Computed values

| Formula | Symmetry | Case | Theory | Remark | Result | measured |
|---|---|---|---|---|---|---|
| NiMnCaP2 | I-4m2 | - | PBEsol | without LO-TO splitting | highest-frequency Γ mode without LO–TO splitting 398 1/cm | - |
| Ba<sub>2</sub>Ga<sub>4</sub>PSe<sub>7</sub> | C222 | near pair | PBEsol | doubtful: the moment doesn't fit the electron count, so bands are partly filled on this k-mesh | total spin moment per cell 1.387 μ_B; highest spin moment of any atom 0.276 μ_B | - |
| Zr<sub>5</sub>Ge<sub>3</sub> | Fmmm | - | PBEsol | - | D(E) averaged from about 0.4 eV below to about 0.4 eV above E<sub>F</sub> 0.896 states/eV per atom | - |
| BaAg<sub>2</sub>SiSe<sub>4</sub> | I-42m | - | r2SCAN | - | calculated largest energy gap near the Fermi level 0.736 eV; calculated gap between the highest occupied and lowest unoccupied levels 0.736 eV | band gap 1.83 eV (tetragonal) |
| MnPt<sub>3</sub>O<sub>8</sub> | R-3m | nanosheet, 2-layer | HSE06 | not the ground state | electron affinity (EA) 5.67 eV | - |
| ordered Hg<sub>0.5</sub>Zn<sub>0.5</sub>Se | - | (100)-oriented film, film thickness ca. 11 Å, Miller–Bravais indices {10-10} in the hexagonal parent, S substitution at the outermost Se positions | r2SCAN | - | ionisation energy 5.89 eV | - |
| Pb<sub>2</sub>SnS<sub>2</sub>Se | Pm | neutral O interstitial (O<sub>i</sub>), 24-atom supercell, referenced to the pure elements | MACE-MPA-0 (machine-learned potential) | - | formation energy -0.95 eV | - |
| Li2BrI | I-42d | - | r²SCAN+D4 | - | hole effective mass (harmonic mean over directions) 1.471 m₀ | - |
| MoRuIrO<sub>6</sub> | P3m1 | neutral Ru vacancy (VRu), calculated in a cell of 36 atoms | PBEsol | - | D(E) averaged from about 0.4 eV below to about 0.4 eV above E<sub>F</sub> 0.381 states/eV per atom; spin polarization around the Fermi energy 5.73 %; total spin moment per cell 5.272 μ_B; highest spin moment of any atom 1.151 μ_B | - |
| ordered PbSe<sub>0.5</sub>Te<sub>0.5</sub> | P4/nmm | neutral Te vacancy (VTe), calculated in a cell of 32 atoms | r2SCAN | - | average nearest-neighbor outward relaxation at the defect site -0.112 Å; largest host-atom relaxation distance 0.346 Å | - |
| ordered InTe<sub>0.125</sub>S<sub>0.25</sub>Se<sub>0.625</sub> | - | neutral In vacancy (VIn) (site 1 of 8) in a sheet, calculated in a cell of 32 atoms | r2SCAN | doubtful | vacuum work function 5.62 eV | - |
| ordered Ga<sub>0.25</sub>Al<sub>0.75</sub>As<sub>0.5</sub>Sb<sub>0.5</sub> | P-4m2 | Zn atom occupying a Ga lattice site (ZnGa), 1 out of 4 | r²SCAN+SOC | - | calculated largest energy gap near the Fermi level 0.986 eV; calculated gap between the highest occupied and lowest unoccupied levels 0.000 eV | - |
| MgRhPdGa | F-43m | neutral Pd vacancy, 32-atom cell | HISS | - | D(E) averaged from about 0.4 eV below to about 0.4 eV above E<sub>F</sub> 0.273 states/eV per atom | - |
| (100) Ti<sub>2</sub>Ga<sub>3</sub> surface | P4/m | thickness t = 15.5 Å | PET-MAD-S 1.6 (machine-learned potential) | - | surface energy γ 1.69 J/m^2 | - |
| (100) ordered Cd<sub>0.2</sub>Zn<sub>0.8</sub>S surface | Imm2 | thickness t = 7.7 Å | TM | doubtful: it includes the strain energy of another functional's geometry | surface energy γ 0.51 J/m^2 | - |
| Ba<sub>3</sub>MoO<sub>6</sub> | C2/m | - | r²SCAN+D3(BJ) | - | hole effective mass (harmonic mean over directions) 1.832 m₀ | - |